Within PBE+D4, Be substituting for Al (site 2 of 2) in Al3BN4 (P-42m) (under +2.4% of biaxial strain in the (001) plane, 1 in 12) (remark: doubtful) is found to have a cell spin magnetic moment of 0.479 μ_B and a maximum site-projected spin moment of 0.059 μ_B.